TiVGaC (#164) | DFT-r2SCAN | elastic constant (C11): 346 GPa | elastic constant (C12): 78.2 GPa | elastic constant (C13): 89.5 GPa | elastic constant (C33): 315 GPa | elastic constant (C44): 132 GPa | elastic constant (C14): -0.5 GPa
NbRuCuSn (#216) | DFT-r2SCAN (remark: elastically unstable) | elastic constant (C11): 190 GPa | elastic constant (C12): 196 GPa | elastic constant (C44): 70.3 GPa
Mg2Ag2Sn (P4/mbm) | DFT-r2SCAN | elastic constant (C11): 73.2 GPa | elastic constant (C12): 60.8 GPa | elastic constant (C13): 58.6 GPa | elastic constant (C33): 71.3 GPa | elastic constant (C44): 31.9 GPa | elastic constant (C66): 18.8 GPa
Cs2TeOF4 (#63) | DFT-r2SCAN | elastic constant (C44): 5.1 GPa | elastic constant (C55): 19.4 GPa | elastic constant (C66): 9.2 GPa
Na2MnP5O15 (P21/m) | r²SCAN+U | elastic constant (C46): -4.5 GPa
SrCaCoF7 (#62) | r²SCAN+U | elastic constant (C44): 26.1 GPa | elastic constant (C55): 25.3 GPa | elastic constant (C66): 10.8 GPa
C15H12ClNO2 (#5) | r²SCAN+rVV10 | elastic constant (C11): 20.8 GPa | elastic constant (C12): 8.4 GPa | elastic constant (C13): 7.8 GPa | elastic constant (C22): 12.0 GPa | elastic constant (C23): 9.2 GPa | elastic constant (C33): 30.6 GPa
Mg4ZrN4 (#2) | DFT-r2SCAN | elastic constant (C44): 41.0 GPa | elastic constant (C55): 56.5 GPa | elastic constant (C66): 63.6 GPa | elastic constant (C14): 1.1 GPa | elastic constant (C15): 2.2 GPa | elastic constant (C16): -28.0 GPa
BaRh4S8 (C2/m) | DFT-r2SCAN | elastic constant (C46): 13.8 GPa
Pd6GeAs2 (#189) | DFT-r2SCAN | elastic constant (C11): 208 GPa | elastic constant (C12): 156 GPa | elastic constant (C13): 143 GPa | elastic constant (C33): 165 GPa | elastic constant (C44): 50.6 GPa
RbInBr3 (#147) | r²SCAN+rVV10 | elastic constant (C15): -1.6 GPa
Ta2WS6 (#12) | r²SCAN+rVV10 | elastic constant (C11): 61.3 GPa | elastic constant (C12): 18.3 GPa | elastic constant (C13): 54.8 GPa | elastic constant (C22): 162 GPa | elastic constant (C23): 19.6 GPa | elastic constant (C33): 87.9 GPa
ordered ScSb0.25As0.75 (#65) | DFT-r2SCAN | elastic constant (C44): 42.3 GPa | elastic constant (C55): 79.0 GPa | elastic constant (C66): 41.8 GPa
YCo2Al2B (#123) | DFT-r2SCAN | elastic constant (C11): 305 GPa | elastic constant (C12): 46.8 GPa | elastic constant (C13): 69.2 GPa | elastic constant (C33): 247 GPa | elastic constant (C44): 92.9 GPa | elastic constant (C66): 75.4 GPa
Mg2CuIn2 (Ibam) | DFT-r2SCAN (remark: elastically unstable) | elastic constant (C11): 58.5 GPa | elastic constant (C12): 43.9 GPa | elastic constant (C13): 37.1 GPa | elastic constant (C22): 95.7 GPa | elastic constant (C23): 31.4 GPa | elastic constant (C33): 63.5 GPa
Ru2GaGe (#123) | DFT-r2SCAN | elastic constant (C11): 392 GPa | elastic constant (C12): 142 GPa | elastic constant (C13): 147 GPa | elastic constant (C33): 386 GPa | elastic constant (C44): 53.5 GPa | elastic constant (C66): 73.2 GPa
Y2Mg3Ag2 (#12) | DFT-r2SCAN | elastic constant (C44): 42.8 GPa | elastic constant (C55): 19.7 GPa | elastic constant (C66): 36.1 GPa | elastic constant (C15): -1.6 GPa | elastic constant (C25): 0.1 GPa | elastic constant (C35): 6.2 GPa
SrMnGe2 (P21/m) | DFT-r2SCAN | elastic constant (C11): 101 GPa | elastic constant (C12): 31.1 GPa | elastic constant (C13): 24.9 GPa | elastic constant (C22): 83.8 GPa | elastic constant (C23): 48.8 GPa | elastic constant (C33): 98.6 GPa
Sr8Si11 (#44) | DFT-r2SCAN | elastic constant (C11): 89.5 GPa | elastic constant (C12): 32.1 GPa | elastic constant (C13): 28.5 GPa | elastic constant (C22): 91.0 GPa | elastic constant (C23): 22.8 GPa | elastic constant (C33): 93.3 GPa
Ba6SbTe2I3 (#12) | r²SCAN+rVV10 | elastic constant (C46): 12.0 GPa
Mg3Ag4Ga4 (#12) | DFT-r2SCAN | elastic constant (C11): 148 GPa | elastic constant (C12): 67.2 GPa | elastic constant (C13): 39.8 GPa | elastic constant (C22): 139 GPa | elastic constant (C23): 47.8 GPa | elastic constant (C33): 97.3 GPa
LaGaBiSb (#20) | r²SCAN+rVV10 | elastic constant (C11): 109 GPa | elastic constant (C12): 29.5 GPa | elastic constant (C13): 57.2 GPa | elastic constant (C22): 105 GPa | elastic constant (C23): 28.1 GPa | elastic constant (C33): 113 GPa
SrMg11Zn (#12) | DFT-r2SCAN | elastic constant (C46): 0.3 GPa
BaZnS2 (#62) | r²SCAN+rVV10 | elastic constant (C44): 27.5 GPa | elastic constant (C55): 21.6 GPa | elastic constant (C66): 25.4 GPa